Simulation summary

Task: estimate the DFT (LDA) result for a Te dopant on a Ge site (Te_Ge) in B20 RuGe (1 in every 16 substituted) (remark: doubtful: a missing or small moment may come from starting with too little spin, or none).
Answer: total magnetization of the cell 0.007 μ_B and maximum site-projected spin moment 0.001 μ_B

Task: estimate the r²SCAN+D3(BJ)-ATM result for an As dopant on an O site (As_O) (site 1 of 2) in scandium orthoaluminate perovskite (Pnma, #62) (1 in every 24 substituted).
Answer: total magnetization of the cell 1 μ_B and maximum site-projected spin moment 0.361 μ_B

Q: What does SCAN+rVV10 give for a neutral vacancy on the I sublattice (V_I) (site 2 of 2) in CuGaCl2I2 (P1, #1) (36-atom host supercell)?
A: The total magnetization of the cell is 1 μ_B and the maximum site-projected spin moment is 0.301 μ_B.

Task: estimate the optB88-vdW result for a neutral native Mn interstitial (Mn_i) in H4MnO2Br2 (C2/m, #12) (36-atom host supercell) (remark: not the ground state).
Answer: total magnetization of the cell 25 μ_B and maximum site-projected spin moment 4.496 μ_B

Task: estimate the DFT-r2SCAN result for Co substituting for Fe in Ba3MgFe2O9 (P-3m1) (1 in 6).
Answer: total magnetization of the cell 3 μ_B and maximum site-projected spin moment 3.040 μ_B

Task: estimate the DFT-PBEsol result for a N dopant on an O site (N_O) in Ba2LaRuO6 (barium lanthanum ruthenium oxide) (R-3, #148) (1 in every 18 substituted) (remark: not the ground state).
Answer: total magnetization of the cell 6 μ_B and maximum site-projected spin moment 1.632 μ_B

Q: What does r²SCAN+rVV10 give for an Al dopant on a Fe site (Al_Fe) in Ba3CaFe2O9 (barium calcium iron oxide) (P-3m1, #164) (1 in every 4 substituted) (remark: doubtful: the moment doesn't fit the electron count, so bands are partly filled on this k-mesh)?
A: The total magnetization of the cell is 2.008 μ_B and the maximum site-projected spin moment is 2.391 μ_B.

Task: estimate the rVV10 result for an As dopant on a S site (As_S) (site 5 of 6) in HfZrPtS6 (hafnium zirconium platinum sulfide) (P3m1, #156) (1 in every 24 substituted).
Answer: total magnetization of the cell 0.938 μ_B and maximum site-projected spin moment 0.200 μ_B

Q: What does vdW-DF-cx give for a Si dopant on a B site (Si_B) in LiSrBO3 (P21/c, #14) (1 in every 4 substituted)?
A: The total magnetization of the cell is 1 μ_B and the maximum site-projected spin moment is 0.505 μ_B.

Task: estimate the mBJ result for a Bi dopant on a Zn site (Bi_Zn) in ZnGaAlS4 (zinc gallium aluminum sulfide) (I-4, #82) (1 in every 5 substituted).
Answer: total magnetization of the cell 1 μ_B and maximum site-projected spin moment 0.480 μ_B

Task: estimate the DFT-PBEsol result for a Cr dopant on a Hf site (Cr_Hf) in tetragonal hafnium dioxide (1 in every 8 substituted).
Answer: total magnetization of the cell 2 μ_B and maximum site-projected spin moment 1.653 μ_B

Q: What does DFT-r2SCAN give for a neutral vacancy on the P sublattice (V_P) (site 2 of 3) in InAl4P5 (indium aluminum phosphide) (I-4m2, #119) (50-atom host supercell)?
A: The total magnetization of the cell is 1 μ_B and the maximum site-projected spin moment is 0.063 μ_B.

Q: What does AM05 give for Se substituting for Cl in K4HClBr2 (P2/m) (1 in 4)?
A: The total magnetization of the cell is 0.999 μ_B.

Q: What does rev-vdW-DF2 give for a Sb dopant on a Te site (Sb_Te) in WMo3Se6Te2 (Pmm2, #25) (1 in every 4 substituted) (remark: doubtful: the cell isn't fully relaxed)?
A: The total magnetization of the cell is 0.750 μ_B and the maximum site-projected spin moment is 0.108 μ_B.

Task: estimate the DFT-PBEsol result for a Sr dopant on a K site (Sr_K) (6-fold site) in K3NO3 (I4cm, #108) (x_Sr = 4.17%).
Answer: total magnetization of the cell 1 μ_B and maximum site-projected spin moment 0.070 μ_B

Q: What does DFT-PBEsol give for a neutral Cl vacancy in CaTlSbCl6 (P312) (27-atom cell)?
A: The total magnetization of the cell is 0.999 μ_B and the maximum site-projected spin moment is 0.319 μ_B.

Task: estimate the DFT-PBEsol result for Ga substituting for Ge in SrAl2Ge2O8 (P-3) (25% Ga).
Answer: total magnetization of the cell 1 μ_B and maximum site-projected spin moment 0.331 μ_B

Task: estimate the DFT-PBEsol result for a neutral vacancy on the O sublattice (V_O) (site 3 of 3) in EuMoO4Cl (C2/m, #12) (28-atom host supercell).
Answer: total magnetization of the cell 26 μ_B and maximum site-projected spin moment 6.339 μ_B

Task: estimate the r²SCAN+rVV10 result for a Cu dopant on a Pd site (Cu_Pd) (site 2 of 2) in palladium(II) diphosphate (C2/c, #15) (1 in every 8 substituted).
Answer: total magnetization of the cell 1 μ_B and maximum site-projected spin moment 0.721 μ_B

Task: estimate the DFT (LDA) result for a Lu dopant on a vanadium site (Lu_V) in CsCl-type VRu (x_Lu = 25%) (remark: doubtful).
Answer: total magnetization of the cell 0.000 μ_B and maximum site-projected spin moment 0.000 μ_B

Q: What does DFT (LDA) give for a Hg dopant on an Ag site (Hg_Ag) (5-fold site) in triclinic disilver dimolybdate (1 in every 8 substituted) (remark: doubtful)?
A: The total magnetization of the cell is 0.000 μ_B and the maximum site-projected spin moment is 0.000 μ_B.

Q: What does HSEsol give for a neutral Al-on-As antisite (Al_As) (site 3 of 5) in In2Al3As5 (indium aluminum arsenide) (Cm, #8) (30-atom host supercell) (remark: doubtful)?
A: The total magnetization of the cell is 2 μ_B.

Task: estimate the DFT-r2SCAN result for a Si dopant on an O site (Si_O) in ceria (cerium(IV) oxide) (1 in every 32 substituted).
Answer: total magnetization of the cell 4 μ_B and maximum site-projected spin moment 0.349 μ_B

Q: What does DFT-PBEsol give for a F dopant on an O site (F_O) (site 1 of 3) in lithium hypomanganate (Pmn21, #31) (x_F = 12.5%)?
A: The total magnetization of the cell is 5 μ_B and the maximum site-projected spin moment is 2.240 μ_B.

Q: What does DFT (LDA) give for a neutral Te-on-At antisite (Te_At) (5-fold site) in Rb2TeAt6 (I4/m, #87) (36-atom host supercell)?
A: The total magnetization of the cell is 1 μ_B and the maximum site-projected spin moment is 0.645 μ_B.

Task: estimate the DFT-PBEsol result for a Cd dopant on an In site (Cd_In) (site 1 of 2) in In2GaAlN4 (indium gallium aluminum nitride) (I-4, #82) (x_Cd = 12.5%) (remark: doubtful: the moment doesn't fit the electron count, so bands are partly filled on this k-mesh).
Answer: total magnetization of the cell 0.789 μ_B and maximum site-projected spin moment 0.111 μ_B

Task: estimate the optB88-vdW result for Sb substituting for Fe in Co2FeAl (Fm-3m) (1 in 8).
Answer: total magnetization of the cell 36.76 μ_B and maximum site-projected spin moment 2.740 μ_B

Q: What does DFT-PBEsol give for a Sr dopant on a Ba site (Sr_Ba) in Ba2CoSi2O7 (P-421m, #113) (x_Sr = 25%)?
A: The total magnetization of the cell is 6 μ_B and the maximum site-projected spin moment is 2.437 μ_B.

Task: estimate the DFT-r2SCAN result for Se substituting for In in InNbO4 (P2/c) (1 in 4).
Answer: total magnetization of the cell 1 μ_B

Task: estimate the DFT (LDA) result for a N dopant on an O site (N_O) (2-fold site) in nickel(II) pyrovanadate (C2/m, #12) (1 in every 21 substituted) (remark: doubtful: the moment doesn't fit the electron count, so bands are partly filled on this k-mesh).
Answer: total magnetization of the cell 11.38 μ_B and maximum site-projected spin moment 1.495 μ_B

Q: What does r²SCAN+D3(BJ) give for a Br dopant on a Se site (Br_Se) in HfZr2S4Se2 (P-3m1, #164) (1 in every 8 substituted) (remark: doubtful)?
A: The total magnetization of the cell is 0.162 μ_B and the maximum site-projected spin moment is 0.024 μ_B.

Q: What does DFT-HSE06 give for a neutral vacancy on the Se sublattice (V_Se) (next to 4 Mn and 1 Rh) in Mn2RhSe4 (manganese rhodium selenide) (P1, #1) (35-atom host supercell)?
A: The total magnetization of the cell is 2.998 μ_B and the maximum site-projected spin moment is 4.497 μ_B.